r2SCAN run on holmium diboride (space group No. 191) finished: Tc (μ* = 0.10, no 4f moments) = 2.0 K, Tc (μ* = 0.16, no 4f moments) = 0.35 K
r2SCAN+U run on ScTiO3 (space group No. 148) finished: total magnetic moment per atom = 0.00 μB/atom
r2SCAN + spin-orbit coupling run on La2CuAlS5 (space group Cmc21), electrons finished: absolute Seebeck coefficient S(T = 600 K) at doping level N = 1e+18 cm⁻³ = -572 μV/K, absolute Seebeck coefficient S(T = 600 K) at doping level N = 1e+19 cm⁻³ = -375 μV/K, absolute Seebeck coefficient S(T = 600 K) at doping level N = 1e+20 cm⁻³ = -186 μV/K, absolute Seebeck coefficient S(T = 600 K) at doping level N = 1e+21 cm⁻³ = -47 μV/K
r2SCAN run on TaMnIrAl (space group F-43m) finished: average electronic permittivity εel = 24.05